Relaxed structures from a DFT study of an adatom of Re on free-standing monolayer 2H-WSe2

They can include metastable forms and reference structures, such as a clean host or a free molecule. Learned potentials proposed many of the starting structures, and made any amorphous part.

A slab (ReSe72W36, charge -1), relaxed in HSE06:
109
Lattice="19.7233 0 0 -9.8616 17.0809 0 0 0 19" pbc="T T F"
Se 16.28 2.273 7.562
Se 8.465 15.81 7.563
Se 3.254 1.878 7.709
Se 6.572 1.898 7.729
Se 1.611 4.725 7.709
Se 4.919 4.738 7.728
Se -1.667 4.847 7.72
Se -0.003 7.628 7.726
Se 3.286 7.589 7.729
Se -1.636 10.457 7.735
Se 1.658 10.456 7.73
Se -3.267 13.281 7.735
Se 0.031 13.303 7.746
Se -8.141 16.06 7.72
Se -4.9 16.11 7.726
Se -1.621 16.135 7.73
Se -0.136 1.819 7.784
Se 9.871 1.915 7.773
Se 8.214 4.748 7.759
Se 11.492 4.754 7.796
Se 14.734 4.814 7.832
Se -3.307 7.632 7.755
Se 6.575 7.587 7.759
Se 9.856 7.588 7.789
Se 13.134 7.611 7.787
Se -4.926 10.441 7.763
Se 4.95 10.438 7.773
Se 8.22 10.422 7.797
Se 11.515 10.416 7.787
Se -6.549 13.248 7.755
Se 9.893 13.2 7.832
Se 3.332 13.309 7.784
Se 1.687 16.158 7.784
Se 13.15 1.922 7.85
Se 6.596 13.274 7.851
Se 5.028 16.188 7.864
W 16.971 0.309 8.813
W 9.853 -0.001 9.415
W 1.599 2.82 9.362
W 4.903 2.83 9.376
W 8.196 2.847 9.412
W 17.93 2.994 9.384
W 0 5.731 9.38
W 3.259 5.677 9.376
W 6.555 5.682 9.407
W 9.84 5.692 9.446
W -3.286 5.768 9.436
W 4.92 8.521 9.412
W 8.206 8.522 9.446
W -4.931 8.564 9.438
W -1.644 8.571 9.402
W 1.647 8.554 9.386
W -6.554 11.375 9.438
W -3.27 11.397 9.408
W 0.011 11.395 9.396
W 3.282 11.38 9.416
W -8.153 14.197 9.436
W -4.905 14.218 9.402
W -1.631 14.24 9.396
W 1.658 14.242 9.429
W 9.915 16.877 9.384
W -6.542 17.062 9.381
W -3.274 17.076 9.386
W 13.115 0.03 9.498
W 11.483 2.869 9.47
W 14.763 2.93 9.516
W 13.106 5.748 9.471
W 11.503 8.539 9.455
W 9.887 11.322 9.471
W 6.583 11.357 9.47
W 4.94 14.189 9.498
W 8.276 14.167 9.516
Re 16.508 0.04 11.004
Se -0.096 1.843 10.952
Se 3.244 1.89 11.028
Se 6.539 1.891 11.05
Se 1.616 4.711 11.028
Se 4.892 4.722 11.041
Se 0.011 7.616 11.049
Se 3.264 7.564 11.05
Se -4.903 16.128 11.049
Se 9.818 1.893 11.088
Se 13.109 1.931 11.145
Se 8.179 4.733 11.084
Se -1.613 4.847 11.081
Se 11.469 4.765 11.129
Se 14.761 4.867 11.125
Se -3.271 7.648 11.096
Se 6.545 7.563 11.084
Se 9.846 7.582 11.11
Se 13.149 7.634 11.125
Se 1.637 10.43 11.063
Se 4.905 10.403 11.089
Se 8.218 10.396 11.13
Se 11.542 10.416 11.125
Se -4.899 10.456 11.093
Se -1.625 10.457 11.067
Se 3.253 13.228 11.106
Se 6.583 13.234 11.145
Se 9.952 13.196 11.125
Se -6.518 13.27 11.097
Se -3.261 13.292 11.067
Se 0.001 13.285 11.064
Se -8.114 16.107 11.082
Se -1.654 16.13 11.063
Se 1.577 16.131 11.106
Se 4.643 15.966 11.306
Se 16.418 2.35 11.437
Se 8.601 15.89 11.438

A slab (ReSe72W36, charge -1), relaxed in HSE06:
109
Lattice="19.7233 0 0 -9.8616 17.0809 0 0 0 19" pbc="T T F"
Se 16.275 2.273 7.561
Se 8.459 15.811 7.564
Se 3.248 1.879 7.71
Se 6.566 1.898 7.73
Se 1.605 4.726 7.71
Se 4.913 4.738 7.729
Se -1.672 4.847 7.721
Se -0.009 7.629 7.727
Se 3.28 7.589 7.73
Se -1.642 10.458 7.735
Se 1.652 10.456 7.732
Se -3.272 13.282 7.735
Se 0.025 13.303 7.747
Se -8.147 16.061 7.721
Se -4.906 16.111 7.726
Se -1.627 16.135 7.731
Se -0.141 1.819 7.784
Se 9.865 1.915 7.774
Se 8.209 4.748 7.76
Se 11.487 4.755 7.797
Se 14.729 4.814 7.832
Se -3.312 7.632 7.755
Se 6.57 7.587 7.761
Se 9.851 7.588 7.79
Se 13.129 7.611 7.787
Se -4.932 10.441 7.764
Se 4.944 10.438 7.775
Se 8.214 10.422 7.798
Se 11.509 10.416 7.787
Se -6.555 13.248 7.755
Se 9.887 13.2 7.833
Se 3.326 13.309 7.785
Se 1.681 16.158 7.784
Se 13.145 1.922 7.851
Se 6.591 13.275 7.853
Se 5.023 16.188 7.864
W 16.964 0.309 8.814
W 9.847 -0.001 9.416
W 1.593 2.821 9.363
W 4.897 2.83 9.377
W 8.19 2.847 9.413
W 17.924 2.993 9.384
W -0.005 5.731 9.381
W 3.253 5.678 9.377
W 6.55 5.682 9.409
W 9.835 5.692 9.446
W -3.292 5.768 9.436
W 4.914 8.521 9.413
W 8.201 8.523 9.447
W -4.937 8.564 9.438
W -1.65 8.571 9.403
W 1.641 8.554 9.388
W -6.56 11.375 9.438
W -3.275 11.397 9.409
W 0.005 11.395 9.397
W 3.276 11.38 9.417
W -8.159 14.198 9.437
W -4.91 14.218 9.402
W -1.637 14.24 9.397
W 1.652 14.242 9.429
W 9.908 16.878 9.385
W -6.548 17.062 9.381
W -3.28 17.077 9.387
W 13.109 0.03 9.498
W 11.478 2.869 9.47
W 14.759 2.93 9.516
W 13.1 5.748 9.471
W 11.498 8.539 9.456
W 9.882 11.323 9.472
W 6.577 11.357 9.471
W 4.934 14.19 9.499
W 8.27 14.168 9.518
Re 16.503 0.039 11.006
Se -0.101 1.843 10.954
Se 3.238 1.89 11.029
Se 1.61 4.711 11.029
Se 4.886 4.722 11.042
Se -4.909 16.129 11.05
Se 6.534 1.891 11.051
Se 9.813 1.893 11.089
Se 13.104 1.931 11.145
Se 8.174 4.733 11.084
Se -1.619 4.846 11.081
Se 11.464 4.765 11.13
Se 14.756 4.867 11.125
Se -3.277 7.648 11.097
Se 0.005 7.616 11.05
Se 3.258 7.564 11.051
Se 6.539 7.564 11.085
Se 9.84 7.582 11.11
Se 13.143 7.634 11.125
Se 1.631 10.43 11.064
Se 4.9 10.403 11.09
Se 8.213 10.397 11.13
Se 11.536 10.417 11.126
Se -4.905 10.456 11.093
Se -1.631 10.457 11.067
Se 3.247 13.229 11.108
Se 6.578 13.234 11.146
Se 9.947 13.196 11.126
Se -6.523 13.27 11.097
Se -3.267 13.292 11.067
Se -0.005 13.286 11.065
Se -8.12 16.107 11.082
Se -1.66 16.13 11.064
Se 1.571 16.131 11.107
Se 4.636 15.966 11.308
Se 16.413 2.348 11.437
Se 8.597 15.889 11.439

A slab (ReSe72W36, charge -2, net moment 1 μB), relaxed in r2SCAN+rVV10:
109
Lattice="19.7951 0 0 -9.8975 17.143 0 0 0 19" pbc="T T F"
Se 16.485 2.194 7.367
Se -0.033 1.89 7.845
Se 3.29 1.908 7.767
Se 6.599 1.913 7.762
Se 9.908 1.909 7.77
Se 13.227 1.889 7.845
Se -1.616 4.742 7.824
Se 14.813 4.748 7.823
Se 1.664 4.768 7.77
Se 4.953 4.772 7.777
Se 8.245 4.772 7.777
Se 11.533 4.767 7.77
Se -3.298 7.615 7.76
Se 0.004 7.636 7.764
Se 3.308 7.636 7.795
Se 6.599 7.638 7.8
Se 9.89 7.635 7.796
Se 13.193 7.636 7.766
Se -4.951 10.477 7.776
Se -1.646 10.477 7.776
Se 1.659 10.484 7.798
Se 4.965 10.503 7.838
Se 8.233 10.502 7.839
Se 11.54 10.484 7.799
Se -6.61 13.334 7.791
Se -3.298 13.33 7.765
Se 0.014 13.334 7.792
Se 4.879 16.124 7.809
Se 8.329 16.111 7.793
Se -8.258 16.195 7.827
Se -4.947 16.185 7.762
Se -1.65 16.186 7.762
Se 1.662 16.194 7.826
Se 3.324 13.34 7.872
Se 9.875 13.338 7.875
Se 6.6 13.379 7.947
W 16.52 0.307 9.006
W 3.33 0.008 9.438
W 6.599 0.002 9.421
W 9.87 0.006 9.439
W 15.035 2.776 9.428
W 17.94 2.765 9.427
W 1.678 2.89 9.448
W 4.947 2.855 9.432
W 8.25 2.856 9.432
W 11.522 2.889 9.449
W -3.299 5.734 9.432
W 3.302 5.717 9.444
W 6.599 5.72 9.446
W 9.895 5.716 9.445
W 0.059 5.757 9.442
W 13.139 5.755 9.443
W -4.941 8.569 9.437
W -1.655 8.569 9.436
W -3.298 11.43 9.434
W -4.939 14.281 9.435
W -1.658 14.282 9.435
W 1.637 8.576 9.452
W 4.951 8.576 9.473
W 8.247 8.575 9.474
W 11.56 8.576 9.454
W -6.59 11.426 9.453
W -0.007 11.426 9.452
W 3.282 11.412 9.495
W 6.599 11.429 9.538
W 9.916 11.409 9.496
W -8.22 14.281 9.491
W 1.625 14.282 9.491
W 3.288 17.104 9.527
W 9.902 17.096 9.525
W 4.911 14.272 9.605
W 8.287 14.276 9.607
Se -0.044 1.947 11.085
Se 3.305 1.911 11.108
Se 6.598 1.905 11.09
Se 9.892 1.912 11.108
Se 13.236 1.947 11.09
Se -1.625 4.758 11.054
Se 1.663 4.772 11.118
Se 4.952 4.757 11.103
Se 8.245 4.757 11.104
Se 11.534 4.773 11.12
Se 14.824 4.762 11.057
Se -3.298 7.611 11.108
Se -0.011 7.63 11.121
Se 3.291 7.614 11.117
Se 6.598 7.607 11.129
Se 9.906 7.613 11.118
Se 13.21 7.63 11.121
Se -4.934 10.469 11.103
Se -1.662 10.469 11.103
Se 1.617 10.457 11.133
Se 11.581 10.456 11.134
Se -6.558 13.324 11.126
Se -3.298 13.33 11.101
Se -0.038 13.324 11.125
Se -8.151 16.207 11.133
Se -4.924 16.19 11.095
Se -1.673 16.191 11.096
Se 1.553 16.205 11.136
Se 4.932 10.454 11.166
Se 8.266 10.453 11.167
Se 3.219 13.265 11.187
Se 6.599 13.309 11.233
Se 9.98 13.264 11.186
Re 6.605 17.042 11.24
Se 4.523 16.004 11.533
Se 8.683 15.999 11.548
Se 16.491 2.226 11.633

A slab (ReSe72W36, net moment 1 μB), relaxed in r2SCAN+rVV10:
109
Lattice="19.7951 0 0 -9.8975 17.143 0 0 0 19" pbc="T T F"
Se 0.015 2.008 6.823
Se 6.516 13.267 6.823
Se 3.318 1.916 6.903
Se 6.619 1.899 6.906
Se 9.914 1.895 6.918
Se 13.215 1.894 6.935
Se 16.508 1.917 6.91
Se -1.655 4.789 6.922
Se 1.661 4.807 6.885
Se 4.961 4.766 6.891
Se 8.265 4.752 6.906
Se 11.563 4.751 6.918
Se 14.851 4.769 6.92
Se -3.307 7.632 6.924
Se -0.013 7.637 6.908
Se 3.289 7.624 6.895
Se 6.601 7.606 6.891
Se 9.912 7.604 6.906
Se 13.205 7.615 6.926
Se 4.914 10.443 6.885
Se -4.956 10.485 6.935
Se -1.666 10.485 6.929
Se 1.627 10.478 6.908
Se 8.248 10.453 6.903
Se 11.565 10.457 6.915
Se -3.311 13.335 6.935
Se -0.016 13.332 6.924
Se 3.273 13.324 6.923
Se 9.927 13.3 6.884
Se -8.205 16.18 6.884
Se -4.924 16.184 6.915
Se -1.642 16.185 6.926
Se 1.645 16.182 6.92
Se 4.944 16.173 6.911
Se -6.616 13.343 6.966
Se 8.278 16.172 7.102
W 0.183 0.191 8.536
W 1.66 2.913 8.546
W 6.555 11.39 8.547
W 8.174 14.031 8.536
W 3.331 0.001 8.57
W 6.608 0.002 8.584
W 16.415 0.047 8.622
W -1.621 2.874 8.576
W 4.969 2.868 8.56
W 8.261 2.852 8.575
W 11.557 2.851 8.587
W 14.869 2.873 8.588
W -3.306 5.73 8.589
W 0.013 5.737 8.571
W 3.31 5.726 8.558
W 6.606 5.709 8.561
W 9.908 5.705 8.575
W 13.204 5.71 8.59
W 8.249 8.547 8.56
W -4.951 8.578 8.596
W -1.655 8.578 8.589
W 1.642 8.575 8.572
W 4.944 8.555 8.559
W 11.549 8.561 8.585
W -3.31 11.434 8.602
W -0.009 11.429 8.589
W 3.285 11.405 8.571
W 9.912 11.4 8.57
W 13.186 11.419 8.604
W -4.947 14.299 8.604
W -1.656 14.283 8.597
W 1.632 14.283 8.589
W 4.948 14.251 8.577
W 11.507 14.308 8.613
W 0.007 17.138 8.59
W 3.296 17.115 8.588
Re 8.411 16.096 9.923
Se 3.314 1.933 10.214
Se 6.606 1.914 10.24
Se 13.212 1.895 10.245
Se -1.638 4.783 10.238
Se 1.669 4.791 10.232
Se 4.958 4.768 10.227
Se 8.252 4.759 10.235
Se 0.003 7.627 10.246
Se 3.3 7.618 10.23
Se 6.598 7.607 10.227
Se 9.893 7.606 10.24
Se 4.933 10.444 10.232
Se 8.23 10.448 10.215
Se 1.643 10.469 10.246
Se 3.286 13.312 10.238
Se 9.905 1.904 10.25
Se 16.522 1.921 10.267
Se 0.041 1.983 10.261
Se 11.551 4.755 10.25
Se 14.852 4.767 10.261
Se -3.299 7.627 10.26
Se 13.195 7.613 10.255
Se -4.956 10.479 10.269
Se -1.654 10.478 10.259
Se 11.537 10.458 10.26
Se -6.618 13.344 10.258
Se -3.305 13.338 10.269
Se -0.008 13.329 10.26
Se 6.551 13.257 10.261
Se 9.867 13.285 10.264
Se -8.222 16.24 10.264
Se -4.938 16.208 10.26
Se -1.646 16.194 10.255
Se 1.648 16.182 10.261
Se 4.948 16.159 10.267
Se 8.271 16.178 12.177

A slab (ReSe72W36, net moment 1 μB), relaxed in HSE06:
109
Lattice="19.7233 0 0 -9.8616 17.0809 0 0 0 19" pbc="T T F"
Se 0.017 2.004 6.818
Se 6.491 13.218 6.818
Se 3.307 1.91 6.896
Se 6.596 1.893 6.896
Se 9.88 1.889 6.909
Se 13.169 1.887 6.93
Se 16.447 1.904 6.907
Se 4.943 4.75 6.88
Se 8.236 4.735 6.896
Se 11.522 4.734 6.909
Se -1.65 4.769 6.915
Se 1.654 4.794 6.873
Se 14.798 4.751 6.912
Se -3.296 7.606 6.915
Se -0.015 7.611 6.897
Se 3.276 7.599 6.883
Se 6.577 7.579 6.88
Se 9.877 7.577 6.896
Se 13.158 7.587 6.918
Se -4.94 10.45 6.926
Se -1.661 10.449 6.919
Se 1.62 10.442 6.897
Se 4.894 10.405 6.873
Se 8.218 10.416 6.895
Se 11.523 10.42 6.907
Se -3.301 13.289 6.926
Se -0.016 13.286 6.915
Se 3.264 13.28 6.915
Se 9.888 13.251 6.878
Se -8.175 16.127 6.879
Se -4.906 16.126 6.907
Se -1.635 16.127 6.918
Se 1.642 16.125 6.912
Se 4.931 16.121 6.908
Se -6.601 13.301 6.964
Se 8.252 16.113 7.112
W 0.185 0.194 8.529
W 1.656 2.909 8.534
W 4.953 2.86 8.547
W 3.298 5.707 8.544
W 6.582 5.69 8.546
W 4.925 8.525 8.544
W 8.219 8.516 8.547
W 6.527 11.346 8.534
W 8.143 13.978 8.528
W 3.32 0.002 8.56
W 6.584 0.004 8.572
W 16.361 0.044 8.617
W 8.232 2.842 8.562
W 11.515 2.842 8.575
W -1.616 2.861 8.566
W 14.816 2.863 8.58
W -3.295 5.711 8.577
W 0.013 5.718 8.557
W 9.873 5.685 8.562
W 13.156 5.689 8.578
W -4.933 8.549 8.584
W -1.65 8.549 8.575
W 1.635 8.546 8.557
W 11.507 8.531 8.572
W -3.299 11.395 8.589
W -0.01 11.39 8.575
W 3.273 11.365 8.557
W 9.877 11.359 8.56
W 13.136 11.38 8.593
W -4.93 14.25 8.593
W -1.651 14.233 8.584
W 1.626 14.233 8.577
W 4.934 14.204 8.566
W 11.453 14.265 8.608
W 0.008 17.078 8.578
W 3.286 17.053 8.58
Re 8.403 16.025 9.94
Se 3.304 1.931 10.197
Se 6.583 1.91 10.223
Se 9.869 1.898 10.235
Se 13.164 1.89 10.232
Se 0.046 1.986 10.246
Se 8.222 4.743 10.217
Se 11.509 4.739 10.235
Se -1.631 4.766 10.22
Se 1.664 4.779 10.215
Se 4.94 4.753 10.209
Se 14.799 4.752 10.246
Se -3.287 7.601 10.243
Se 0.002 7.602 10.228
Se 3.287 7.592 10.211
Se 6.573 7.58 10.209
Se 9.856 7.579 10.223
Se 13.147 7.587 10.239
Se -1.648 10.442 10.241
Se 1.637 10.432 10.228
Se 4.912 10.405 10.215
Se 8.199 10.408 10.197
Se 11.496 10.419 10.246
Se 6.522 13.202 10.246
Se -6.598 13.299 10.243
Se -0.008 13.281 10.243
Se 3.275 13.265 10.22
Se -1.64 16.137 10.239
Se 1.642 16.124 10.246
Se -4.918 16.151 10.246
Se 16.463 1.915 10.256
Se -4.939 10.442 10.253
Se 9.828 13.23 10.256
Se -3.294 13.291 10.253
Se 4.93 16.101 10.256
Se -8.187 16.189 10.256
Se 8.236 16.122 12.182

A slab (ReSe72W36, net moment 1 μB), relaxed in HSE06:
109
Lattice="19.7233 0 0 -9.8616 17.0809 0 0 0 19" pbc="T T F"
Se 16.428 2.289 7.594
Se 8.552 15.929 7.594
Se 4.664 15.977 7.676
Se 11.494 4.758 7.85
Se 13.149 7.617 7.85
Se 8.223 10.421 7.85
Se 11.527 10.425 7.85
Se -0.005 1.895 7.899
Se 3.293 1.904 7.862
Se 6.573 1.901 7.861
Se 9.852 1.904 7.857
Se 13.138 1.911 7.87
Se 1.652 4.747 7.862
Se 4.932 4.745 7.863
Se 8.213 4.747 7.857
Se -1.614 4.815 7.866
Se 14.763 4.82 7.866
Se -3.281 7.623 7.852
Se 0.009 7.613 7.86
Se 3.29 7.589 7.862
Se 6.574 7.586 7.858
Se 9.861 7.591 7.857
Se -4.918 10.446 7.857
Se -1.639 10.446 7.859
Se 1.636 10.43 7.857
Se 4.932 10.426 7.858
Se 3.255 13.236 7.858
Se 9.912 13.222 7.866
Se -6.544 13.274 7.852
Se -3.278 13.284 7.858
Se -0.01 13.279 7.858
Se 6.58 13.268 7.871
Se -8.143 16.122 7.866
Se -4.908 16.128 7.859
Se -1.655 16.13 7.857
Se 1.585 16.128 7.858
W 16.503 0.039 8.413
W 3.328 0.003 9.525
W 6.581 0.002 9.525
W 9.834 0.002 9.521
W 4.934 2.849 9.525
W -1.67 2.917 9.521
W 1.654 2.852 9.527
W 8.214 2.852 9.521
W 11.495 2.863 9.514
W 14.792 2.905 9.509
W -3.283 5.744 9.519
W 0.023 5.727 9.525
W 3.291 5.694 9.526
W 6.575 5.694 9.522
W 9.856 5.696 9.518
W 13.122 5.735 9.516
W 1.649 8.544 9.525
W 4.934 8.533 9.522
W 8.218 8.534 9.519
W 11.51 8.543 9.518
W -4.926 8.555 9.52
W -1.64 8.557 9.524
W 9.884 11.343 9.516
W -6.56 11.384 9.52
W -3.279 11.392 9.524
W 0 11.386 9.525
W 3.276 11.362 9.522
W 6.584 11.37 9.515
W -8.172 14.213 9.519
W -4.915 14.229 9.524
W -1.645 14.234 9.524
W 1.626 14.223 9.52
W 4.894 14.187 9.513
W 8.268 14.204 9.51
W -9.815 17.022 9.521
W 3.228 17.072 9.512
Re 16.528 0.052 10.657
Se -0.011 1.891 11.15
Se 3.294 1.902 11.19
Se 6.577 1.902 11.187
Se 9.858 1.907 11.181
Se 13.144 1.91 11.15
Se 1.651 4.748 11.191
Se 4.935 4.746 11.187
Se 8.217 4.748 11.184
Se -1.619 4.812 11.179
Se 11.496 4.755 11.182
Se 14.76 4.813 11.164
Se -3.285 7.62 11.191
Se 0.007 7.614 11.191
Se 3.292 7.591 11.187
Se 6.577 7.588 11.184
Se 9.862 7.591 11.18
Se 13.147 7.614 11.186
Se -4.921 10.444 11.186
Se -1.64 10.446 11.19
Se 1.639 10.432 11.191
Se 4.937 10.43 11.181
Se 8.223 10.425 11.183
Se 11.524 10.425 11.187
Se 3.264 13.244 11.18
Se 9.905 13.223 11.165
Se -6.548 13.273 11.191
Se -3.279 13.284 11.19
Se -0.006 13.282 11.188
Se 6.583 13.274 11.151
Se -8.147 16.119 11.179
Se -4.908 16.127 11.19
Se -1.651 16.131 11.191
Se 1.597 16.132 11.179
Se 4.694 15.995 11.326
Se 16.411 2.284 11.405
Se 8.54 15.917 11.406

A slab (ReSe72W36, charge -1), relaxed in HSE06:
109
Lattice="19.7233 0 0 -9.8616 17.0809 0 0 0 19" pbc="T T F"
Se 16.436 2.212 7.433
Se 3.293 1.913 7.727
Se 6.575 1.919 7.716
Se 9.856 1.913 7.727
Se -1.61 4.792 7.737
Se 1.658 4.768 7.748
Se 11.492 4.768 7.749
Se 14.759 4.792 7.737
Se -3.287 7.602 7.744
Se -3.287 13.26 7.731
Se -4.92 16.117 7.709
Se -1.654 16.117 7.709
Se 0.029 1.852 7.763
Se 13.12 1.852 7.763
Se 4.939 4.782 7.754
Se 8.211 4.782 7.754
Se 0.014 7.608 7.764
Se 3.31 7.629 7.799
Se 6.575 7.646 7.821
Se 9.84 7.629 7.799
Se 13.135 7.608 7.764
Se -4.937 10.427 7.758
Se -1.637 10.427 7.758
Se 1.662 10.44 7.815
Se 11.487 10.44 7.815
Se -6.578 13.263 7.772
Se 0.004 13.263 7.772
Se -8.195 16.097 7.797
Se 1.621 16.097 7.797
Se 4.965 10.502 7.896
Se 8.184 10.502 7.896
Se 3.292 13.269 7.867
Se 9.857 13.268 7.867
Se 4.829 16.039 7.863
Se 8.32 16.039 7.863
Se 6.575 13.401 8.101
W 16.437 0.296 9.04
W 14.805 2.855 9.344
W 18.068 2.855 9.344
W 3.343 0.007 9.387
W 6.575 0.005 9.366
W 9.806 0.007 9.387
W 1.657 2.864 9.398
W 4.938 2.861 9.389
W 8.211 2.862 9.389
W 11.492 2.864 9.398
W -3.287 5.704 9.392
W 0.016 5.71 9.416
W 3.294 5.704 9.427
W 6.575 5.71 9.435
W 9.856 5.704 9.427
W 13.133 5.71 9.416
W -4.926 8.533 9.42
W -1.648 8.533 9.42
W -6.551 11.372 9.443
W -3.287 11.374 9.411
W -0.023 11.372 9.443
W -4.91 14.226 9.395
W -1.664 14.226 9.395
W 1.634 8.53 9.454
W 11.515 8.53 9.454
W 4.928 8.558 9.499
W 8.221 8.559 9.499
W 3.255 11.374 9.53
W 9.895 11.374 9.53
W -8.165 14.195 9.486
W 1.592 14.195 9.486
W -9.77 17.059 9.499
W 3.196 17.059 9.5
W 6.575 11.412 9.611
W 4.717 14.202 9.719
W 8.433 14.202 9.719
Re 6.574 15.985 10.77
Se 16.436 1.838 11.007
Se 3.306 1.91 11.05
Se 6.575 1.898 11.039
Se 9.843 1.91 11.05
Se -1.646 4.726 11.039
Se 14.796 4.726 11.039
Se -4.889 16.136 11.045
Se -1.685 16.136 11.045
Se 0.001 1.94 11.053
Se 13.148 1.94 11.053
Se 1.649 4.743 11.077
Se 4.934 4.736 11.077
Se 8.216 4.736 11.077
Se 11.5 4.743 11.077
Se -3.287 7.572 11.077
Se -0.02 7.577 11.097
Se 3.272 7.573 11.121
Se 6.575 7.576 11.136
Se 9.878 7.573 11.121
Se 13.169 7.577 11.097
Se -4.906 10.42 11.089
Se -1.668 10.42 11.089
Se 1.582 10.396 11.136
Se 11.568 10.396 11.136
Se -6.49 13.268 11.104
Se -3.287 13.278 11.063
Se -0.084 13.268 11.104
Se -8.051 16.137 11.098
Se 1.477 16.137 11.098
Se 4.9 10.419 11.209
Se 8.249 10.419 11.209
Se 3.091 13.176 11.272
Se 10.058 13.176 11.272
Se 6.575 13.312 11.32
Se 4.328 15.979 11.567
Se 8.821 15.979 11.567

A slab (ReSe72W36, charge -1), relaxed in HSE06:
109
Lattice="19.7233 0 0 -9.8616 17.0809 0 0 0 19" pbc="T T F"
Se 16.44 2.206 7.372
Se 3.272 1.903 7.745
Se 6.575 1.905 7.736
Se 9.877 1.902 7.744
Se 1.656 4.752 7.743
Se 8.216 4.751 7.75
Se 11.493 4.752 7.742
Se -3.287 7.601 7.737
Se 0.004 7.607 7.746
Se 13.146 7.608 7.745
Se -3.287 13.284 7.74
Se 4.839 16.029 7.748
Se -4.93 16.129 7.737
Se -1.644 16.129 7.737
Se -0.043 1.892 7.814
Se 13.193 1.892 7.812
Se -1.617 4.746 7.804
Se 14.767 4.746 7.804
Se 4.933 4.75 7.75
Se 3.294 7.601 7.767
Se 6.575 7.601 7.769
Se 9.855 7.601 7.766
Se -4.934 10.442 7.752
Se -1.64 10.442 7.752
Se 1.65 10.441 7.768
Se 11.499 10.442 7.767
Se 4.944 10.45 7.802
Se 8.206 10.451 7.802
Se -6.584 13.284 7.761
Se 0.01 13.284 7.761
Se 3.308 13.278 7.836
Se 9.841 13.279 7.836
Se 8.307 16.034 7.753
Se -8.222 16.131 7.782
Se 1.648 16.13 7.781
Se 6.575 13.306 7.893
W 16.43 0.287 8.899
W 3.305 0.002 9.407
W 6.575 0.003 9.394
W 9.844 0.003 9.406
W 4.93 2.845 9.403
W 8.22 2.845 9.402
W 14.973 2.797 9.419
W 17.903 2.799 9.422
W 1.654 2.879 9.417
W 11.495 2.879 9.415
W -3.287 5.735 9.414
W 0.053 5.728 9.417
W 3.29 5.692 9.416
W 6.575 5.693 9.416
W 9.86 5.692 9.415
W 13.096 5.728 9.416
W -4.924 8.543 9.411
W -1.65 8.543 9.412
W 1.637 8.544 9.423
W 4.933 8.536 9.44
W 8.216 8.536 9.439
W 11.513 8.544 9.422
W -6.57 11.385 9.422
W -3.287 11.392 9.407
W -0.004 11.385 9.422
W -4.924 14.232 9.406
W -1.65 14.232 9.406
W 1.621 14.23 9.45
W 3.272 11.36 9.459
W 6.575 11.374 9.494
W 9.877 11.361 9.458
W -8.195 14.23 9.45
W 3.275 17.038 9.466
W 9.876 17.04 9.468
W 4.907 14.207 9.554
W 8.242 14.206 9.554
Se 13.191 1.927 11.049
Se -1.621 4.769 11.04
Se 14.771 4.767 11.038
Re 16.436 0.021 11.143
Se -0.041 1.927 11.051
Se 3.287 1.904 11.069
Se 6.575 1.897 11.059
Se 9.863 1.904 11.068
Se 4.934 4.736 11.071
Se 8.216 4.736 11.071
Se 1.657 4.751 11.09
Se 11.493 4.751 11.088
Se -3.287 7.604 11.086
Se -0.006 7.605 11.087
Se 3.281 7.582 11.084
Se 6.575 7.574 11.094
Se 9.869 7.582 11.084
Se 13.156 7.605 11.086
Se -4.921 10.438 11.073
Se -1.654 10.438 11.073
Se 1.615 10.419 11.1
Se 4.915 10.408 11.126
Se 8.234 10.408 11.126
Se 11.534 10.419 11.099
Se 3.215 13.216 11.138
Se 9.934 13.216 11.138
Se -6.542 13.279 11.089
Se -3.287 13.287 11.069
Se -0.032 13.279 11.089
Se -8.14 16.142 11.096
Se -4.912 16.134 11.062
Se -1.661 16.134 11.062
Se 1.567 16.143 11.094
Se 6.575 13.241 11.183
Se 4.557 15.933 11.443
Se 8.592 15.933 11.441
Se 16.438 2.298 11.628
